Computed values

crystal  case  method  remark  result
bare InP (001) slab with a mixed-dimer 2×4 reconstruction  reaction H2O(g) → OH* + H* (dissociative adsorption; OH goes to the In atom and H to the P atom) at the two atoms of one dimer (bare In and bare P), 2.77 nm² cell  ωB97M-V//r2SCAN+rVV10  not checked against measurements  adsorption energy prior to reaction, negative for binding -0.59 eV; E(product) − E(separated reactants) -0.45 eV
otherwise Cl-passivated Si(001)-2×1 surface  reaction B2H6(g) → BH3* + BH3(g) (dissociative adsorption) at the two atoms of one dimer (bare Si and bare Si), 2.36 nm² cell  rev-vdW-DF2//r2SCAN+rVV10  not checked against measurements  adsorption energy prior to reaction, negative for binding -0.46 eV; energy change on going from the separated reactants to the separated products -0.02 eV
hydroxylated α-Al<sub>2</sub>O<sub>3</sub>(0001) surface (15.3 bridging OH nm⁻²)  reaction O-H* + SiCl4 → O-SiCl3* + HCl (first ligand exchange), 1.37 nm² cell  RPBE//r2SCAN+rVV10  not checked against measurements  adsorption energy prior to reaction, negative for binding 0.21 eV; energy change on going from the separated reactants to the separated products 0.50 eV; energy of the separated products relative to the separated reactants, at the best site found 0.33 eV
α-cristobalite SiO<sub>2</sub>(101) slab terminated by 4.9 single Si–OH groups per nm² of surface  etch step (*O)3SiCl + H2O(g) → (*O)3Si(OH) + HCl(g) (H2O replacing Cl), 1.63 nm² cell  HSE06-D3(BJ)//r2SCAN+rVV10 with a ωB97M-V cluster correction  not checked against measurements  pre-reaction adsorption energy (negative = favorable) -0.73 eV; ΣE(isolated products) − ΣE(isolated reactants) -0.17 eV; reaction energy ΔE<sub>r</sub> (free reactants to adsorbed products, desorption excluded) -0.55 eV; energy required to desorb the volatile reaction product 0.38 eV